First-principles data

Pb2SnSSe2 [Imm2], (100) surface, 8.5 Å film by PBEsol → conduction band minimum below the vacuum level 3.6 eV
InAl3P2As2 [Cm], (010) surface, 8.0 Å film by HSE06 → conduction band minimum below the vacuum level 4.0 eV
AcOH [R$\bar{3}$m, no. 166], (10$\bar{1}$0)-oriented surface, 7.2 Å thin film by r²SCAN → conduction band minimum below the vacuum level 1.6 eV
LaY$_4$P$_5$ [Immm, no. 71], (1 0 0)-oriented surface, 8.0 Å thin film by EV93 → conduction band minimum below the vacuum level 3.2 eV
MoO$_2$Cl$_2$, F substitutional on O (F$_\text{O}$) (site 2 of 2) in a sheet, 1 of 8 replaced by PBEsol → conduction band minimum below the vacuum level 6.2 eV
BaCa3Ge2 [Pmc21], (110) surface, 8.6 Å film by TM → conduction band minimum below the vacuum level 2.3 eV
CuCo$_2$As$_2$O$_8$ [P$\bar{1}$, no. 2], (0 0 1)-oriented surface, 12.4 Å thin film by r²SCAN → conduction band minimum below the vacuum level 6.2 eV
Li$_2$O [P4$_2$/mnm, no. 136], (1 1 0)-oriented surface, 9.1 Å thin film by optB88-vdW → conduction band minimum below the vacuum level 0.9 eV
MgSnN$_2$ [I$\bar{4}$2d, no. 122], (1 1 0)-oriented surface, 5.1 Å thin film by MS1 → conduction band minimum below the vacuum level 4.1 eV
Cs$_2$CuAuCl$_6$ [I4/mmm, no. 139], (1 0 0)-oriented surface, 10.7 Å thin film by r²SCAN → conduction band minimum below the vacuum level 5.3 eV
Mg$_2$Sn$_2$GeO$_8$ [C2/m, no. 12], (1 0 0)-oriented surface, 15.0 Å thin film by HISS → conduction band minimum below the vacuum level 2.7 eV
LiMnIrO6 [P312], (11-20) surface, 5.0 Å film by r²SCAN → conduction band minimum below the vacuum level 6.2 eV
RbHoS$_2$ [R$\bar{3}$m, no. 166], (11$\bar{2}$0)-oriented surface, 4.0 Å thin film by r²SCAN (remark: not the ground state) → conduction band minimum below the vacuum level 3.6 eV
Ge$_3$SeTe$_2$ [P3m1, no. 156], (11$\bar{2}$0)-oriented surface, 6.1 Å thin film by BEEF-vdW → conduction band minimum below the vacuum level 4.5 eV
Hf2N2Se [P63/mmc], (11-20) surface, 5.4 Å film by r²SCAN → conduction band minimum below the vacuum level 4.8 eV
Hf$_2$FePtSb$_2$ [I$\bar{4}$2d, no. 122], (1 1 0)-oriented surface, 10.9 Å thin film by HSE06 → conduction band minimum below the vacuum level 3.8 eV